DFT results

| compound | space group | system | functional | remark | ΔE$_f$ [eV atom⁻¹] | measured |
|---|---|---|---|---|---|---|
| Ti$_3$ZrO | Pm$\bar{3}$m | - | PBEsol | - | -1.14 | - |
| CuCrTe2 | Cm | - | r²SCAN | not the ground state | -0.29 | - |
| ScAg$_4$Sn | F$\bar{4}$3m | - | SevenNet-0 (machine-learned potential) | - | -0.16 | - |
| CaCu5-type YCo$_5$ | - | - | LDA | doubtful: it includes the strain energy of another functional's geometry | -0.10 | - |
| AgGe$_2$P$_3$ | Cc | - | optB88-vdW | doubtful: it includes the strain energy of another functional's geometry | 0.03 | - |
| InBi (indium bismuthide) | P6$_3$/mmc | - | PET-MAD-S 1.6 (machine-learned potential) | - | 0.04 | - |
| YBi (yttrium bismuthide) | Pm$\bar{3}$m | - | RPA@r2SCAN | - | -0.73 | YBi (NaCl type, Fm-3m): formation enthalpy -44 kcal/mol |
| SnZnSeTe | Cc | - | r²SCAN | doubtful: it relaxed to a cell whose proportions differ from the given one's by over 8% | -0.41 | - |
| Y2ZnIn | Amm2 | - | PET-MAD-S 1.6 (machine-learned potential) | - | -0.50 | - |
| Ba$_2$MnZnO$_2$SeS | P3m1 | - | r²SCAN | - | -2.05 | - |
| Mn$_2$CoIn | F$\bar{4}$3m | - | RPA@PBEsol | doubtful: it includes the strain energy of another functional's geometry | 0.04 | - |
| PdCu$_2$Li$_2$ | R$\bar{3}$m | - | PBEsol | - | -0.15 | - |
| Y2Mn5Rh3 | Cmc21 | - | PBE | - | -0.16 | - |
| SnSe$_2$ (tin diselenide) | I4/mcm | - | rSCAN | doubtful: it includes the strain energy of another functional's geometry | -0.20 | SnSe2 (P-3m1): formation enthalpy -124.7 kJ/mol (298 K) |
| PbGe$_9$ | I$\bar{4}$m2 | - | mBEEF | doubtful: it includes the strain energy of another functional's geometry | 0.09 | - |
| PdGa6 | P4/mmm | - | SOGGA | - | -0.16 | - |
| NiPtF$_6$ | P312 | - | RPA@r2SCAN | - | -1.61 | - |
| ZnHgSeTe | P3m1 | - | SCAN | doubtful: it includes the strain energy of another functional's geometry | -0.36 | - |
| CsHSb$_2$MoO$_9$ | P2$_1$/c | - | HSE06 | doubtful: the cell isn't fully relaxed | -1.51 | - |
| MgPbSn2Te4 | Imma | Imma order with 62% unlike pairs | r²SCAN | - | -0.47 | - |
| InGa$_2$Se$_4$ | Pm | - | MACE-MPA-0 (machine-learned potential) | doubtful: it includes the strain energy of another functional's geometry | -0.47 | - |
| Rb$_2$Na$_2$Ag$_2$SbP | Pm | - | LDA | doubtful: it includes the strain energy of another functional's geometry | -0.33 | - |
| ordered In$_{0.6}$Al$_{0.4}$P | R$\bar{3}$m | - | PBEsol | - | -0.14 | - |
| Al$_3$MoC$_4$ | R$\bar{3}$m | - | BEEF-vdW | - | 0.26 | - |